Formula & Symmetry & System & Theory & E_vac − E_VBM [eV] \\
\hline
(11-20)-oriented trigonal Ga2NP surface & P3m1, no. 156 & slab thickness = 3.6 Å & GGA-PBE & 5.4 \\